Computed values

Within r2SCAN meta-GGA, MgZrPd2 (Fm-3m) is found to have a density of states N(E) averaged over approximately EF ± 0.2 eV of 0.609 states/eV per atom and a mean carrier speed at the Fermi energy of 5.462 10⁵ m/s.

Within RS-DDH, Ba2AuO2I (R-3m) is found to have a theoretical widest band gap in the vicinity of the Fermi level of 4.239 eV and a theoretical energy of the lowest unoccupied state relative to the highest occupied state of 4.239 eV.

Within r2SCAN meta-GGA, Mo5Ir4Rh(1 1 0) (P4/mmm) (thickness t = 7.7 Å) is found to have a density of states N(E) averaged over approximately EF ± 0.2 eV of 0.949 states/eV per atom.

Within rev-vdW-DF2, the Ta_Ti defect in B11 TiAg (P4/nmm) (site fraction 1/16) is found to have a density of states N(E) averaged over approximately EF ± 0.4 eV of 0.666 states/eV per atom.

Cs2TlAs(0 1 0) (Amm2) (thickness t = 11.2 Å) was studied in DFT (PBEsol), where its E_surf equals 0.24 J/m².

Within optB88-vdW, a neutral Sn interstitial in MgLaSn (P31m) (27-atom cell, from the pure elements) (remark: doubtful: it includes the strain energy of another functional's geometry) is found to have a formation enthalpy of 1.39 eV.

Within r2SCAN meta-GGA, Ba2MgF6(1 0 0) (I4/mmm) (thickness t = 8.0 Å) is found to have an E_surf of 0.58 J/m².

Within HSE06 hybrid DFT, the (11-20) surface of BaSrPtGe (R3m) (8.8 Å film) is found to have a work function φ of 2.66 eV.

Ti2GaGe3 (Amm2) was studied in r2SCAN meta-GGA, where its density of states N(E) averaged over approximately EF ± 0.2 eV equals 0.310 states/eV per atom.

Na3BrI2(0 0 1) (Immm) (thickness t = 13.3 Å) was studied in rSCAN, where its ionization potential (IP) equals 6.08 eV.

Be4B(1 0 0) (P4/nmm) (thickness t = 10.0 Å) was studied in HISS (remark: doubtful: it includes the strain energy of another functional's geometry), where its E_surf equals 2.21 J/m².

Y6SiTe3S2(0 1 0) (C2/m) (thickness t = 12.2 Å) was studied in DFT (PBEsol), where its work function φ equals 2.90 eV.